Calculated properties

crystal	case	theory	remark	result
Ru(0001) with 1.0 Cl per nm² on its terrace	etch step *RuO + *Cl → RuOCl(g) (the Ru is an adatom, and takes Cl from the terrace), 1.01 nm² cell	r2SCAN+rVV10	not checked against measurements; a higher saddle may lie on the way; a structure isn't fully relaxed; the open-shell product is less sure	overall barrier (largest rise from any state to a later one, desorption included) 5.58 eV
amorphous SiO2 with a surface OH concentration of 4.1 × 10¹⁴ cm⁻²	etch step (*O)SiF3 + SF4(g) → *OSF3 + SiF4(g) (SF4 breaking the last Si-O back bond; once the site has reacted with 2 HF), Si center with bond distances of 1.56, 1.57 and 1.57 Å to F and 1.60 Å to O before reaction, 1.60 Å bond cleaved, 1.45 nm² simulation cell	HSE06-D3(BJ)//r2SCAN+rVV10 with a CCSD(T) cluster correction	r2SCAN+rVV10 missed its lab check on barriers; a better way to the gas may need less; one patch of a glass that a learned potential made; one site of one small amorphous model; the surface is metastable, as it has a lower form	overall barrier (largest rise from any state to a later one, desorption included) 0.74 eV
N diffusion toward the bulk at the Rh(111) surface	N at 1.8 at./nm², from its strongest binding site on the surface to its strongest within 2.15 Å below it	rev-vdW-DF2	-	overall barrier (without zero-point energy) 1.46 eV; zero-point correction to the barrier 0 eV; rate prefactor (300 °C) 6e+12 s⁻¹
NH2/NH-terminated β-Si3N4(0001) (6.0 NH2 nm⁻², 6.0 NH nm⁻²)	reaction N-H* + Hf(NEt2)4 → N-Hf(NEt2)3* + HNEt2 (first ligand exchange), lateral cell area of 1.50 nm²	rev-vdW-DF2//r2SCAN+rVV10	r2SCAN+rVV10 missed its lab check on barriers; includes a rearrangement after desorption	overall barrier (largest rise from any state to a later one, desorption included) 1.25 eV